Calculated properties

crystal  space group  method  remark  highest optical phonon frequency at Γ [cm^-1]
Y2CN2O2  P-3m1  r2SCAN  without LO-TO splitting  2136